RPA, on RPBE's structures run on ThPd3 (R-3m), (0001) surface finished: adsorption energy ΔE_ads of H at the random-phase approximation (RPA) level = -0.56 eV, RPA adsorption energy of CO = -0.53 eV, atomic hydrogen adsorption energy minus CO adsorption energy within the random-phase approximation (RPA) = -0.03 eV
RPA, on RPBE's structures run on ScHfN2(110) surface (P4/mmm, no. 123), sites: 1 finished: adsorption energy ΔE_ads of H at the random-phase approximation (RPA) level = -0.26 eV
RPA, on RPBE's structures run on Mn3AlC(100) surface (Pm-3m, no. 221), sites: 1 finished: adsorption energy ΔE_ads of H at the random-phase approximation (RPA) level = -0.08 eV
RPA, on RPBE's structures run on L10 PdCd(101) surface, sites: 1 finished: adsorption energy ΔE_ads of H at the random-phase approximation (RPA) level = -0.22 eV
RPA, on RPBE's structures run on Zr4O2N3(0001) surface (R-3m, no. 166), sites: 1 (remark: relaxed again to a c axis 20% longer than its try's) finished: adsorption energy ΔE_ads of H at the random-phase approximation (RPA) level = 0.78 eV
RPA, on RPBE's structures run on Pr2IrAg (P4/mmm), (001) surface finished: adsorption energy ΔE_ads of H at the random-phase approximation (RPA) level = -0.47 eV
RPA, on RPBE's structures run on L12 Pd3Pb(111) surface, sites: 1 finished: adsorption energy ΔE_ads of H at the random-phase approximation (RPA) level = -0.62 eV
RPA, on RPBE's structures run on TiSiS(001) surface (P4/nmm, no. 129), sites: 1 finished: adsorption energy ΔE_ads of H at the random-phase approximation (RPA) level = 0.47 eV
RPA, on RPBE's structures run on IrO2(0001) surface (P-3m1, no. 164), sites: 1 finished: adsorption energy ΔE_ads of H at the random-phase approximation (RPA) level = -0.57 eV, RPA adsorption energy of CH3 = 0.19 eV, atomic hydrogen adsorption energy minus CH3 adsorption energy within the random-phase approximation (RPA) = -0.76 eV
RPA, on RPBE's structures run on HfZn3(111) surface (Pm-3m, no. 221), sites: 1 finished: adsorption energy ΔE_ads of H at the random-phase approximation (RPA) level = -0.41 eV
RPA, on RPBE's structures run on ZrIrSi(010) surface (Pnma, no. 62), sites: 2 finished: adsorption energy ΔE_ads of H at the random-phase approximation (RPA) level = -0.94 eV, RPA adsorption energy of CO = -1.93 eV, atomic hydrogen adsorption energy minus CO adsorption energy within the random-phase approximation (RPA) = 0.99 eV
RPA, on RPBE's structures run on Pt2Si (I4/mmm), (101) surface, sites: 2 finished: adsorption energy ΔE_ads of H at the random-phase approximation (RPA) level = 0.08 eV, RPA adsorption energy of CO = -1.00 eV, atomic hydrogen adsorption energy minus CO adsorption energy within the random-phase approximation (RPA) = 1.07 eV
RPA, on RPBE's structures run on Ni3Pd4 (C2/m), (31-1) surface finished: adsorption energy ΔE_ads of H at the random-phase approximation (RPA) level = -0.38 eV
RPA, on RPBE's structures run on BaPd2Zn2(112) surface (I4/mmm, no. 139), sites: 1 finished: adsorption energy ΔE_ads of H at the random-phase approximation (RPA) level = -0.36 eV
RPA, on RPBE's structures run on Nb2ZnAl7(001) surface (Amm2, no. 38), sites: 1 finished: adsorption energy ΔE_ads of H at the random-phase approximation (RPA) level = -0.10 eV, adsorption energy ΔE_ads of N at the random-phase approximation (RPA) level = -1.54 eV, adsorption energy difference (H minus N) in the random phase approximation = 1.43 eV
RPA, on RPBE's structures run on RuH(100) surface (Fm-3m, no. 225), sites: 1 finished: adsorption energy ΔE_ads of H at the random-phase approximation (RPA) level = -0.23 eV
RPA, on RPBE's structures run on Ni3ZnN (Pm-3m), (100) surface, sites: 1 finished: adsorption energy ΔE_ads of H at the random-phase approximation (RPA) level = -0.48 eV
RPA, on RPBE's structures run on Ni2AlSi2(0001) surface (P-3m1, no. 164), sites: 1 finished: adsorption energy ΔE_ads of H at the random-phase approximation (RPA) level = -0.21 eV, RPA adsorption energy of CH3 = -0.18 eV, atomic hydrogen adsorption energy minus CH3 adsorption energy within the random-phase approximation (RPA) = -0.03 eV
RPA, on RPBE's structures run on LiPtZn2(111) surface (Fm-3m, no. 225), sites: 1 (remark: relaxed again to a volume 8% larger than its try's) finished: adsorption energy ΔE_ads of H at the random-phase approximation (RPA) level = -0.21 eV
RPA, on RPBE's structures run on PtCu3 (Pm-3m), (111) surface, sites: 1 finished: adsorption energy ΔE_ads of H at the random-phase approximation (RPA) level = -0.41 eV
RPA, on RPBE's structures run on MnPt4(0001) surface (R-3m, no. 166), sites: 1 finished: adsorption energy ΔE_ads of H at the random-phase approximation (RPA) level = -0.43 eV
RPA, on RPBE's structures run on Pt2CuGa(112) surface (I4/mmm, no. 139), sites: 1 finished: adsorption energy ΔE_ads of H at the random-phase approximation (RPA) level = -0.53 eV
RPA, on RPBE's structures run on NiIrGe2 (Pmn21), (101) surface, sites: 1 finished: adsorption energy ΔE_ads of H at the random-phase approximation (RPA) level = -0.31 eV
RPA, on RPBE's structures run on TaCoIr2(112) surface (P4/mmm, no. 123), sites: 1 finished: adsorption energy ΔE_ads of H at the random-phase approximation (RPA) level = -0.87 eV
RPA, on RPBE's structures run on RhZn2Ga(011) surface (Cmme, no. 67), sites: 1 (remark: relaxed again to a volume 8% larger than its try's) finished: adsorption energy ΔE_ads of H at the random-phase approximation (RPA) level = -0.26 eV
RPA, on RPBE's structures run on Ba2RhZn(0001) surface (P63/mmc, no. 194) finished: adsorption energy ΔE_ads of H at the random-phase approximation (RPA) level = -0.52 eV
RPA, on RPBE's structures run on Ni2PtSi6 (C2/c), (010) surface, sites: 2 finished: adsorption energy ΔE_ads of H at the random-phase approximation (RPA) level = 0.08 eV, RPA adsorption energy of CO = -0.94 eV, atomic hydrogen adsorption energy minus CO adsorption energy within the random-phase approximation (RPA) = 1.03 eV
RPA, on RPBE's structures run on UBC(010) surface (Cmcm, no. 63), sites: 1 finished: adsorption energy ΔE_ads of H at the random-phase approximation (RPA) level = -0.18 eV
RPA, on RPBE's structures run on NiGaSi(101) surface (P4/nmm, no. 129), sites: 1 finished: adsorption energy ΔE_ads of H at the random-phase approximation (RPA) level = -0.35 eV
RPA, on RPBE's structures run on ordered PtGe0.5Si0.5(001) surface (P21, no. 4) finished: adsorption energy ΔE_ads of H at the random-phase approximation (RPA) level = -0.55 eV
RPA, on RPBE's structures run on Ni3CdInS2(0001) surface (R-3m, no. 166), sites: 1 (remark: relaxed again to a volume 9% larger than its try's) finished: adsorption energy ΔE_ads of H at the random-phase approximation (RPA) level = -0.09 eV, adsorption energy ΔE_ads of S at the random-phase approximation (RPA) level = -0.57 eV, adsorption energy difference (H minus S) in the random phase approximation = 0.48 eV
RPA, on RPBE's structures run on MgZr2N3(001) surface (I4/mmm, no. 139), sites: 1 finished: adsorption energy ΔE_ads of H at the random-phase approximation (RPA) level = 0.95 eV